First-principles data

Q: What does Boltzmann equation in r2SCAN+D4 give for Ge₂Te₃ (P3̄1m, no. 162)?
A: The fraction of the phonon thermal conductivity carried by interband tunneling at room temperature (r2SCAN BTE) is 6.25 % and the mean relative phonon linewidth at room temperature (dispersion-corrected r2SCAN) is 2.8 %.